Q: What does PBEsol give for the (001) facet of Cd2Au3 (space group C2/m) (film 14.2 angstroms in thickness)?
A: The work function is 4.47 eV.

Task: estimate the PBEsol result for the (010) facet of nickel diantimonide (NiSb2) (space group Pnnm) (film 12.5 angstroms in thickness).
Answer: work function 4.56 eV

Q: What does PBE give for the (001) surface of LuN (space group Fm-3m) (7.0 Å film)?
A: The work function is 2.77 eV.

Task: estimate the PBEsol result for the (10-10) surface of TaW2 (space group P-3m1) (15.8 Å film).
Answer: work function 4.25 eV

Q: What does PBE give for the (111) surface of fluorite-type CoSi2 (space group Fm-3m) (12.4 Å film)?
A: The work function is 5.00 eV.
In experiments on CoSi2 (Fm-3m), the work function is 4.4 eV.

Task: estimate the PBE result for the (11-20) surface of MnVN2 (space group R-3m) (5.8 Å film).
Answer: work function 4.26 eV

Q: What does rev-vdW-DF2 give for a 2D form of 3R-niobium disulfide (2-layer stack)?
A: The work function is 6.30 eV.

Q: What does PBE give for the (100) surface of Ag2CuSn (space group P21/m) (14.6 Å film)?
A: The work function is 4.17 eV.

Task: estimate the RPBE result for the (111) facet of face-centered cubic cobalt (film 14.2 angstroms in thickness).
Answer: work function 4.83 eV
Experimentally, Co (fcc, Fm-3m) has a work function of 5 eV.

Q: What does PBEsol give for the (100) facet of orthorhombic osmium diboride (space group Pmmn) (film 4.3 angstroms in thickness)?
A: The work function is 5.11 eV.

Task: estimate the PBE result for the (100) surface of MnFe6 (space group C2/m) (8.9 Å film).
Answer: work function 4.22 eV

Q: What does vdW-DF-cx give for the (11-20) facet of CoRh (space group P-6m2) (film 6.5 angstroms in thickness)?
A: The work function is 4.28 eV.